First-principles data

AMSET without the carriers' screening of phonons (r2SCAN's bands fitted to HSE06's, with spin-orbit coupling) predicts that triclinic NaMoO2 in P-1, #2 (temperature: 900, bands: hse06, carriers: electrons, doping: 19) has an n-type carrier mobility at 900 K computed with AMSET of 2 cm²/Vs, an electron drift mobility along the second-best axis at T = 900 K from AMSET of 1 cm²/Vs, a ratio of POP to total scattering rate for electrons in the pristine crystal at T = 900 K of 94 %, a polar optical phonon scattering rate of electrons in the pure crystal at 900 K of 347.8 per ps, a μn from AMSET at 900 K and 10¹⁹ electrons/cm³ of 2 cm²/Vs and an electron conductivity σn at 900 K (10¹⁹ electrons/cm³, AMSET) of 3 S/cm.
r2SCAN+U gives orthorhombic KCuO2 in Cmcm, #63 a G of 19 GPa and an E of 49 GPa.
r2SCANh predicts that orthorhombic Na3Ag2AuS3 in Pnma, #62 has an ε(0) of 8.
r2SCAN meta-GGA gives trigonal Ga2Al4O9 in P-3c1, #165 a formation energy from the elements of -2.9 eV per atom.